{"formula": "PbLa7GaAl7O24", "sg": "P1", "case": "(211) face", "xc": "r2SCAN meta-GGA", "surface energy γ [J/m2]": 1.47}
{"formula": "Mg2PCl", "sg": "I-42d", "case": "(112) face", "xc": "r2SCAN meta-GGA", "surface energy γ [J/m2]": 0.48}
{"formula": "Mg3CdTe4", "sg": "P-43m", "case": "(100) surface", "xc": "r2SCAN+rVV10", "surface energy γ [J/m2]": 0.60}
{"formula": "KBaScWO6", "sg": "F-43m", "case": "(210) face", "xc": "DFT (PBEsol)", "surface energy γ [J/m2]": 1.16}
{"formula": "CsGaOF2", "sg": "Pbcm", "case": "(100) face", "xc": "r2SCAN meta-GGA", "surface energy γ [J/m2]": 0.24}
{"formula": "Ag2PbMgS4", "sg": "I-4", "case": "(103) face", "xc": "r2SCAN+rVV10", "remark": "perhaps lowered by a distortion", "surface energy γ [J/m2]": 0.52}
{"formula": "(CO2)(SO2F2)", "sg": "Cmm2", "case": "(112) face", "xc": "r2SCAN+rVV10", "surface energy γ [J/m2]": 0.11}
{"formula": "Sc2SiSb", "sg": "Cmcm", "case": "(010) face", "xc": "DFT (PBEsol)", "surface energy γ [J/m2]": 0.50}
{"formula": "Cs2AuH2", "sg": "I4/mmm", "case": "(211) face", "xc": "r2SCAN+rVV10", "surface energy γ [J/m2]": 0.24}
{"formula": "BaSb2Te4", "sg": "Pnma", "case": "(100) surface", "xc": "r2SCAN+rVV10", "surface energy γ [J/m2]": 0.37}
{"formula": "Cu(HSO4)2", "sg": "P21/c", "case": "(011) surface", "xc": "r2SCAN+U", "surface energy γ [J/m2]": 0.10}
{"formula": "Sc3Zr2Ni5Sn5", "sg": "Imm2", "case": "(001) face, without spin polarization", "xc": "r2SCAN meta-GGA", "surface energy γ [J/m2]": 1.55}
{"formula": "Pd2GaSi", "sg": "P21", "case": "(021) face", "xc": "r2SCAN meta-GGA", "surface energy γ [J/m2]": 0.97}
{"formula": "ZnSi3C2N2", "sg": "P-4m2", "case": "(001) face", "xc": "r2SCAN meta-GGA", "surface energy γ [J/m2]": 2.46}
{"formula": "W6Al4Ge3Si4", "sg": "I4/mmm", "case": "(001) surface", "xc": "r2SCAN meta-GGA", "surface energy γ [J/m2]": 1.12}
{"formula": "Mn3B", "sg": "Cmcm", "case": "(011) face", "xc": "r2SCAN meta-GGA", "surface energy γ [J/m2]": 2.39}
{"formula": "GdBi11O12(CO3)(SO3)5", "sg": "P1", "case": "(1-10) face", "xc": "r2SCAN meta-GGA", "surface energy γ [J/m2]": 0.36}
{"formula": "LiLu2CuSe4", "sg": "R3m", "case": "(11-20) face", "xc": "r2SCAN+rVV10", "surface energy γ [J/m2]": 0.89}
{"formula": "InRh12Sb10Se13", "sg": "P1", "case": "(01-1) surface", "xc": "r2SCAN+rVV10", "surface energy γ [J/m2]": 1.17}
{"formula": "GaAl2Sb3", "sg": "I-4m2", "case": "(001) face", "xc": "r2SCAN meta-GGA", "surface energy γ [J/m2]": 0.72}
{"formula": "lanthanum aluminium oxide", "sg": "I4/mcm", "case": "(211) face", "xc": "r2SCAN meta-GGA", "surface energy γ [J/m2]": 1.63}
{"formula": "BeGa2SiAs4", "sg": "I-4", "case": "(121) face", "xc": "r2SCAN meta-GGA", "surface energy γ [J/m2]": 0.99}
{"formula": "Sc3Rh4Al", "sg": "R-3m", "case": "(11-20) face", "xc": "r2SCAN meta-GGA", "surface energy γ [J/m2]": 1.84}
{"formula": "titanium(IV) oxide", "sg": "Pm-3m", "case": "(310) face", "xc": "r2SCAN meta-GGA", "surface energy γ [J/m2]": 1.10, "measured": "TiO2 (rutile, P42/mnm): mean surface energy = 2.2 J/m² (anhydrous surface)"}
{"formula": "Na14Cd3Sb4O20", "sg": "P1", "case": "(010) face", "xc": "r2SCAN meta-GGA", "surface energy γ [J/m2]": 0.66}
{"formula": "In7AlS8", "sg": "Pm", "case": "(102) face", "xc": "r2SCAN+rVV10", "surface energy γ [J/m2]": 0.70}
{"formula": "strontium metatantalate", "sg": "R32", "case": "(11-23) face", "xc": "r2SCAN meta-GGA", "remark": "perhaps lowered by a distortion", "surface energy γ [J/m2]": 1.10}
{"formula": "Ta3IrAl2", "sg": "P6/mmm", "case": "(20-21) face", "xc": "r2SCAN meta-GGA", "surface energy γ [J/m2]": 2.36}
{"formula": "Zr2Te", "sg": "P4/nmm", "case": "(001) surface", "xc": "r2SCAN meta-GGA", "surface energy γ [J/m2]": 0.09}
{"formula": "antimony sulfide bromide", "sg": "Pnma", "case": "(103) face", "xc": "r2SCAN+rVV10", "surface energy γ [J/m2]": 0.27}
{"formula": "CaIrGe3", "sg": "Pm-3n", "case": "(210) face", "xc": "r2SCAN meta-GGA", "surface energy γ [J/m2]": 1.01}
{"formula": "HfZrAgH3", "sg": "P4/nmm", "case": "(103) face", "xc": "r2SCAN meta-GGA", "surface energy γ [J/m2]": 1.46}